Calculated properties

crystal & system & theory & remark & result \\
\hline
α-cristobalite SiO2(101) surface with 4.9 single silanol groups per nm² & band of the Si-O stretch of OH bonded to Si (2 modes per cell) at the reacting site after the step Al-O-H* + Hf(NMe2)4 → Al-O-Hf(NMe2)3* + HNMe2 (earlier: AlMe3 monomer binds at O-H and loses Me as CH4, then H2O replaces the grafted group's Me with OH, releasing CH4 (twice)), slab model with a cell area of 1.6 nm² & r2SCAN+rVV10 & such values missed their lab check in r2SCAN+rVV10; the product may have lower forms & min. harmonic freq. in the band 960 cm⁻¹; maximum harmonic wavenumber among the band's modes 977 cm⁻¹ \\
Si(OH)2F-CH2SiH3 Si-C bond oxidation by aqueous H2O2, cluster model of SiC or SiCO & 3 additional explicit water molecules, 1 M etchant, stepwise oxidation & PBE0-D3(BJ)/SMD//B3LYP-D4 & this method missed its lab check; in ωB97M-V/SMD it lies below a neighboring minimum, so is no barrier from that side & Gibbs free energy of the first transition state (Si-O bond formation and H transfer) relative to the separated reactants at 25 °C 56.2 kJ/mol \\